Task: estimate the hybrid DFT (HSE06) result for BaCdCl4 (I41/a).
Answer: theoretical bandgap 5.51 eV

Q: What does hybrid DFT (HSE06) give for Ca₃SiO (P6₃/mmc, hexagonal)?
A: The magnetization M is 0.00 μB/atom.

Task: estimate the r2SCAN, of the electrons alone, at long wavelengths result for langasite-type Ba₃Ga₃NbSi₂O₁₄.
Answer: refractive index n 1.839 and optical birefringence 0.057

Q: What does r2SCAN+U, with Ce⁴⁺ and U = 5 eV give for CeOsPN (P4/nmm, tetragonal) (U: 5, valence: 4)?
A: The energy position of the first unoccupied 4f state from r²SCAN+U is 0.7 eV.

Task: estimate the DFT (LDA) result for Cs₂MoBr₆ (I4/mmm, tetragonal).
Answer: 1/α at 30.4 nm (TDDFT) 51.7 nm, 1/α at 58.4 nm (TDDFT) 14.8 nm, TDDFT reflectance at 30.4 nm 0.34 %, TDDFT reflectance at 58.4 nm 7.0 % and absorption length ratio L_abs(30.4 nm)/L_abs(58.4 nm) 3.5

Task: estimate the r2SCAN, of the electrons alone, at long wavelengths result for NaPF₆ (R3̄, rhombohedral).
Answer: refractive index n 1.364 and optical birefringence 0.007

Task: estimate the Boltzmann equation in PET-OMat, on a structure that the potential relaxed and DFT didn't result for CeMgAsN (P4/nmm, tetragonal) (temperature: 300).
Answer: off-diagonal fraction κOD/κL at room temperature (phonon Boltzmann transport, MLFF) 2 %, Γ_4ph/Γ_total of heat-carrying modes (300 K, BTE, ML potential) 6 % and phonon mean free path at 50% cumulative lattice thermal conductivity at room temperature (BTE, machine-learning potential) 25.2 nm

Task: estimate the optB86b-vdW result for LuTiO₃Cl (C2/m, monoclinic).
Answer: formation enthalpy -3.26 eV per atom

Task: estimate the PBE, from the optical spectrum result for YCBr (C2/m) (wavelength: 633, thickness: 10).
Answer: plasma frequency of the Drude term 3.43 eV

Q: What does r2SCAN+rVV10 give for Tl₃OBr (Pm3̄m, cubic)?
A: The magnetization M is 0.00 μB/atom.

Q: What does hybrid DFT (HSE06) give for La₃ScO₆ (P2₁/c, monoclinic)?
A: The formation enthalpy is -3.51 eV per atom.

Q: What does DFT (r2SCAN) give for NaAg₂Sb (Cmcm, orthorhombic)?
A: The density ρ is 6.34 g/cc, the E_coh is 2.55 eV per atom and the density of states at the Fermi level is 0.322 per eV per atom.

Q: What does DFT (r2SCAN) give for Cs₂BiH (Pnma, orthorhombic)?
A: The formation enthalpy is -0.40 eV per atom.

Q: What does DFT (r2SCAN) give for Ac₂PtTl₄In₄ (P4/mmm, tetragonal)?
A: The density ρ is 10.44 g/cc, the E_coh is 3.26 eV per atom and the density of states at the Fermi level is 0.363 per eV per atom.

Task: estimate the r2SCAN+rVV10 result for TlNbCl₆ (C2/c, monoclinic).
Answer: mean atomic volume 25.7 Å^3/atom

Q: What does DFT (r2SCAN) give for LuNiGa₂ (Cmcm, orthorhombic)?
A: The formation enthalpy is -0.68 eV per atom.